Computed values

InSbTe3 (space group Cmc21) was studied in rev-vdW-DF2, where its volume equals 33 Å³ per atom. Within TASK, CaCr2S4 (space group P2/m) (spins up-up-down) is found to have a magnetic moment of 0.3 μB per atom. Within PET-OMat-S (machine-learned potential), TaVNi4 intermetallic (space group No. 59) is found to have a volume of 12 Å³ per atom. Within BEEF-vdW, PdHgIn4 intermetallic (space group No. 74) (remark: doubtful: it includes the strain energy of another functional's geometry) is found to have an energy relative to the P4/mmm order of 2.336 meV/atom. Within PET-OMat-S (machine-learned potential), FePt3Co8 intermetallic (space group No. 10) (remark: without LO-TO splitting) is found to have a highest zone-center phonon of 244 cm⁻¹. PdTe2Br6 (space group P-1) (at 2 GPa) was studied in optB86b-vdW, where its computed band gap equals 0.6 eV. Mo3TaC2N2 (space group No. 166) was studied in PET-OMat-S (machine-learned potential), where its elastic constant C44 equals 44.61 GPa, its Poisson's ratio (Hill average) equals 0.398, its longitudinal speed of sound in a polycrystal equals 6.328 km/s, its transverse speed of sound in a polycrystal equals 2.607 km/s and its elastic Debye temperature equals 400.8 K. Within WC, BaLuTe2Br (space group No. 123) is found to have a lowest optical phonon at the zone centre (negative if imaginary) of -33.35 cm⁻¹.